Computed values

Ru(acac)2(CO)2 adsorbed on Ru(10-15) precovered with 5.9 O per nm² (1.69 nm² cell, acac: acetylacetonate) was studied in RPBE//rev-vdW-DF2 (remark: the same calculation in rev-vdW-DF2 missed its lab check on clean surfaces; the layer rearranges into a higher form than its reference, and a lower one may exist; the search may have missed a lower arrangement of the layer), where its E_ads (negative if bound) equals 1.66 eV.
Within r2SCAN+rVV10, BCl3 adsorbed on α-cristobalite SiO2(101) with 4.9 Si-H per nm² (molecular adsorption, coverage 0.61 nm⁻²) (remark: not checked against measurements) is found to have an adsorption energy E_ads (negative = exothermic) of -0.31 eV.
Within r2SCAN+rVV10//rev-vdW-DF2, Cu(iPr-amd) adsorbed on Al-terminated θ-CuAl2(001) precovered with 1.1 iPr-amd per nm² (1.83 nm² cell, iPr-amd: N,N'-diisopropylacetamidinate) (remark: the same calculation in rev-vdW-DF2 missed its lab check on clean surfaces) is found to have an E_ads (negative if bound) of -4.78 eV and a weakening of adsorption relative to the clean surface (positive if weaker) of -0.10 eV.
Within ωB97M-V//r2SCAN+rVV10, SF6 adsorbed on GaN(0001) with OH on 3/4 of the top Ga atoms and H2O on the remaining 1/4 (molecular adsorption, coverage 0.95 nm⁻²) (remark: not checked against measurements; the slab has an unscreened polarization field; the surface is metastable, as it has a lower form) is found to have an adsorption energy E_ads (negative = exothermic) of -0.22 eV.
acetic acid adsorbed on bare amorphous HfO2 (molecular adsorption, coverage 0.84 nm⁻²) was studied in rev-vdW-DF2//r2SCAN+rVV10 (remark: not checked against measurements; one small patch, and a learned potential made the glass; at best metastable, as a reacted form is lower in r2SCAN+rVV10), where its adsorption energy E_ads (negative = exothermic) equals -1.70 eV.
ZnEt2 adsorbed on bare β-Si3N4(10-10) (molecular adsorption, coverage 0.76 nm⁻²) was studied in r2SCAN+rVV10 (remark: not checked against measurements; at best metastable, as a reacted form is lower in r2SCAN+rVV10), where its adsorption energy E_ads (negative = exothermic) equals -1.69 eV.
CH3OH adsorbed on Ir(211) precovered with 1.6 acac per nm² (1.82 nm² cell, acac: acetylacetonate) was studied in RPBE//rev-vdW-DF2 (remark: the same calculation in rev-vdW-DF2 missed its lab check on clean surfaces; the layer has a lower arrangement that the search missed; the search may have missed a lower arrangement of the layer), where its E_ads (negative if bound) equals -0.24 eV.
cyclo[C(CH3)(SiCl3)CHCHCHCH] in the adsorbed state on the (210) facet of HfSi terminated by silicon (Miller indices for b < c < a) was studied in rev-vdW-DF2 (remark: this method missed its lab check), where its E_ads (negative if bound) equals -1.22 eV and its formation energy (gas-phase reference states: CH4, SiH4, HCl, H2) equals 2.81 eV.
Within r2SCAN+rVV10//rev-vdW-DF2, CH3Cl on the Al/Ru-terminated (110) surface of RuAl (remark: the same calculation in rev-vdW-DF2 missed its lab check; the slab's lower magnetic state isn't used) is found to have an E_ads (negative if bound) of -0.79 eV and a reaction energy to form it from the gases CH4, HCl and H2 of 0.15 eV.
Within rev-vdW-DF2, SiF4 on clean Cu(100) (molecular adsorption, coverage 0.99 nm⁻²) (remark: the same calculation in r2SCAN+rVV10 missed its lab check) is found to have an adsorption energy E_ads (negative = exothermic) of -0.19 eV.
Co(CH2CHCH2)(CO)3 adsorbed on Co/Si-terminated CoSi(100) precovered with 6.4 Cl per nm² (1.56 nm² cell) was studied in RPBE//rev-vdW-DF2 (remark: the same calculation in rev-vdW-DF2 missed its lab check on clean surfaces; the surface itself rearranges; the layer rearranges into a higher form than its reference, and a lower one may exist), where its E_ads (negative if bound) equals 2.39 eV.
Within rev-vdW-DF2, ScBr3 on Al/Sc-terminated Al3Sc(111) with 3.4 preadsorbed CH3CH(CH2)CH3 per nm² (A = 1.16 nm²) (remark: this method missed its lab check on clean surfaces; the layer rearranges into a higher form than its reference, and a lower one may exist) is found to have an E_ads (negative if bound) of -1.41 eV and a weakening of adsorption relative to the clean surface (positive if weaker) of 1.80 eV.
Within RPBE-D3//r2SCAN+rVV10, HNMe2 adsorbed on Ge(100)-(2×1), with one SH and one H on each dimer, and every SH on the same side of the row (molecular adsorption, coverage 0.78 nm⁻²) (remark: not checked against measurements; at best metastable, as a reacted form is lower in r2SCAN+rVV10) is found to have an adsorption energy E_ads (negative = exothermic) of -0.41 eV.
adsorbed CH3 on the mixed Al/Ni-terminated (110) surface of NiAl with a CH3 precoverage of 7.5 per nm² (A = 0.94 nm²) was studied in r2SCAN+rVV10//rev-vdW-DF2 (remark: the same calculation in rev-vdW-DF2 missed its lab check on clean surfaces; the layer rearranges into a lower form than its reference), where its E_ads (negative if bound) equals -1.84 eV and its weakening of adsorption relative to the clean surface (positive if weaker) equals -0.15 eV.
SiCl4 adsorbed on Si-terminated IrSi(011) (axes b < a < c) precovered with 19.1 Ir per nm² (A = 1.57 nm²) was studied in RPBE//rev-vdW-DF2 (remark: the same calculation in rev-vdW-DF2 missed its lab check on clean surfaces; the surface itself rearranges), where its E_ads (negative if bound) equals 0.28 eV.
Within RPBE-D3//r2SCAN+rVV10, aniline adsorbed on AlN(0001), with OH on three in four of the top Al atoms and H2O on the rest (molecular adsorption, coverage 1.00 nm⁻²) (remark: not checked against measurements; the slab has an unscreened polarization field; the surface is metastable, as it has a lower form) is found to have an adsorption energy E_ads (negative = exothermic) of -0.62 eV.
Within rev-vdW-DF2, WO2F2 adsorbed on Si-terminated tetragonal WSi2(112) precovered with 4.8 O per nm² (1.24 nm² cell) (remark: this method missed its lab check on clean surfaces; the surface itself rearranges) is found to have an E_ads (negative if bound) of -3.27 eV and a weakening of adsorption relative to the clean surface (positive if weaker) of -0.27 eV.
Within optB88-vdW//rev-vdW-DF2, RhF6 adsorbed on Al/Rh-terminated RhAl(110) precovered with 5.9 CH3 per nm² (1.01 nm² cell) (remark: the same calculation in rev-vdW-DF2 missed its lab check on clean surfaces; a pose with a barely broken bond is lower; an adsorbed state may be short-lived; it may split as it lands) is found to have an E_ads (negative if bound) of -7.14 eV.
Within r2SCAN+rVV10//rev-vdW-DF2, Rh(acac)(CO)2* on Rh(211) with 4.5 Si per nm² preadsorbed (1.78 nm² cell, acac: acetylacetonate) (remark: the same calculation in rev-vdW-DF2 missed its lab check on clean surfaces; the slab's lower magnetic state isn't used) is found to have an E_ads (negative if bound) of -4.33 eV.
Within optB88-vdW//rev-vdW-DF2, Ni(dmap)2 adsorbed on Ni/Si-terminated NiSi(111) precovered with 10.4 O per nm² (1.54 nm² cell, dmap: 1-dimethylamino-2-propoxide) (remark: the same calculation in rev-vdW-DF2 missed its lab check on clean surfaces; the surface itself rearranges; the layer rearranges into a lower form than its reference; an adsorbed state may be short-lived; the layer has a lower arrangement that the search missed; may include a further rebuilding of the surface) is found to have an E_ads (negative if bound) of -3.66 eV.
Within RPBE//rev-vdW-DF2, Si2H6 adsorbed on Si-terminated tetragonal MoSi2(112) precovered with 4.0 PF3 per nm² (A = 1.24 nm²) (remark: the same calculation in rev-vdW-DF2 missed its lab check on clean surfaces; the surface itself rearranges; the layer rearranges into a lower form than its reference; an adsorbed state may be short-lived; the layer has a lower arrangement that the search missed; the search may have missed a lower arrangement of the layer) is found to have an E_ads (negative if bound) of 0.24 eV and a weakening of adsorption relative to the clean surface (positive if weaker) of 0.03 eV.
Within optB88-vdW//rev-vdW-DF2, Al(CH3)2Cl on aluminum-terminated γ-TiAl(110) with a pre-existing iodine coverage of 6.6 atoms per nm² (A = 1.37 nm²) (remark: the same calculation in rev-vdW-DF2 missed its lab check on clean surfaces; the surface itself rearranges; the layer rearranges into a higher form than its reference, and a lower one may exist; an adsorbed state may be short-lived; may include a further rebuilding of the surface) is found to have an E_ads (negative if bound) of -0.99 eV.
CF2 adsorbate on Si(111) with a complete Si–OH termination layer (molecular adsorption, coverage 0.87 nm⁻²) was studied in rev-vdW-DF2//r2SCAN+rVV10 (remark: not checked against measurements; an idealized termination; at best metastable, as a reacted form is lower in r2SCAN+rVV10), where its adsorption energy E_ads (negative = exothermic) equals -0.41 eV.
ZrCp(NMe2)3 adsorbed on bare Al(111) (coverage 0.91 per nm², intact) was studied in vdW-DF2 (remark: the same calculation in r2SCAN+rVV10 missed its lab check; the slab relaxes otherwise than in r2SCAN+rVV10; partly dissociated, with a bond stretched by over 18%), where its adsorption energy E_ads (negative = exothermic) equals -0.67 eV.